Hf0.5Zr0.5O2:(Y,Ta) in the polar Pca2₁ phase, on 6.25% and 6.25% of cation sites respectively, (001) film with εxx = εyy = -2% in the film plane, one Hf14Zr14Y2Ta2O64 SQS supercell, homogeneous reversal via space group Pbcm, O atoms traversing the cation planes
functional: r2SCAN+rVV10
average anion displacement during polarization switching, measured against the cations: 0.687 Å
mean effective charge of an anion over its switching displacement: -1.97 e

wurtzite GaN with Mg on 8.33% of the cation sites and Ti on 8.33% of the cation sites, (0001) film at 0% biaxial strain, one quasi-random Ga40Mg4Ti4N48 cell, uniform polarization reversal through the layered hexagonal structure
functional: r2SCAN+rVV10
average anion displacement during polarization switching, measured against the cations: 1.252 Å
mean effective charge of an anion over its switching displacement: -3.00 e

Pca2₁ Hf0.5Zr0.5O2 with 6.25% Ba on cation sites, compensated by vacancies on 3.12% of O sites, (001) film with εxx = εyy = 0% in the film plane, one Hf15Zr15Ba2O62 SQS supercell, homogeneous reversal via space group Pbcm, O atoms traversing the cation planes
functional: r2SCAN+rVV10
average anion displacement during polarization switching, measured against the cations: 0.646 Å
mean effective charge of an anion over its switching displacement: -2.04 e

Pca2₁ Hf0.25Zr0.75O2 with 6.25% La on cation sites, compensated by vacancies on 1.56% of O sites, stress-free, single Zr23Hf7La2O63 special quasirandom structure, collective polarization reversal through the Pbcm intermediate with oxygen crossing the cation planes
functional: r2SCAN+rVV10
average anion displacement during polarization switching, measured against the cations: 0.698 Å
mean effective charge of an anion over its switching displacement: -2.03 e